orthorhombic Al3Ga2PAs4 (Imm2) | DFT (PBEsol) | shear modulus (VRH average): 42.30 GPa | VRH Young's modulus: 106.5 GPa | Poisson's ratio νH in the Hill approximation: 0.260 | empirically predicted hardness HV: 6.387 GPa | longitudinal acoustic velocity (polycrystalline average): 5.628 km/s
trigonal BaSrCa2O2Te2 (P3m1), (0001) biaxial strain, ε = +1.2% | r2SCAN meta-GGA | lowest optical phonon frequency at Γ (imaginary shown as negative): 48.49 cm^-1 | mean electronic dielectric constant ε∞: 4.227 | n_avg (long-wavelength limit, mean over directions): 2.056 | extraordinary minus ordinary refractive index: -0.021
orthorhombic TiPSe (Immm) | DFT (PBEsol) | density of electronic states g(E) within roughly 0.2 eV on either side of the Fermi level: 0.145 states/eV per atom
orthorhombic YCo2Ni2Sn (Cmmm) | r2SCAN meta-GGA | density of electronic states g(E) within roughly 0.4 eV on either side of the Fermi level: 0.775 states/eV per atom | spin polarisation in the vicinity of the Fermi level: -32.41 % | maximum phonon frequency at Γ (simulation cell): 302.2 cm^-1 | highest spin magnetic moment among all atomic sites: 1.818 μB | mixing enthalpy with respect to Cmmm YNi4Sn and Cmmm YCo4Sn: 60.30 meV atom⁻¹